HgCdBeS3 in P3m1
functional: DFT (r2SCAN)
bulk modulus K: 65 GPa

Mn7InN2 in P4/mmm
functional: MACE-MPA-0 (machine-learned potential)
bulk modulus K: 134 GPa